{"compound": "Mg2TiH6", "space_group": "I4/mmm", "method": "r2SCAN", "maximum local magnetic moment [Bohr magnetons]": 0.53, "net magnetization [T]": 0.00, "magnitude of the spin polarisation of the Fermi-level density of states [%]": 0.0, "FM stabilisation energy against the most favourable competing order [meV per magnetic atom]": -94.7}
{"compound": "Ac2MgS4", "space_group": "Ama2", "method": "r2SCAN", "net magnetization [μ_B/atom]": 0.0}
{"compound": "lithium orthogermanate", "space_group": "Cmcm", "method": "r2SCAN", "energy release (−ΔE) on reactive uptake of O2 [eV per molecule]": 0.00, "energy release (−ΔE) on reactive uptake of CO2 [eV per molecule]": 1.69, "gravimetric O2 uptake in the first step [%]": 0.0, "gravimetric CO2 uptake in the first step [%]": 26.8}
{"compound": "tetragonal BiOBr", "space_group": "P4/nmm", "method": "rev-vdW-DF2", "density ρ [g cm⁻³]": 7.94, "decomposition energy (negative if stable) [meV per atom]": -89, "experiment": "density 8.082 g/cm³ (tetragonal, 288 K)"}